Computed values

At the r2SCAN meta-GGA level, ScAg5 in C2/m (+1% biaxial strain in the (010) plane) shows a cell parameter a of 9.434 Å, a lattice parameter b of 3.965 Å, a c of 6.050 Å, a mass per unit volume of 9.008 g cm⁻³, an average nearest-neighbor distance of 2.893 Å and a minimum first-shell coordination distance d_min of Ag of 2.882 Å. At the HSE12 level, MgTiAg4 in Cmmm shows a cell volume per atom of 17.2 Å³ per atom.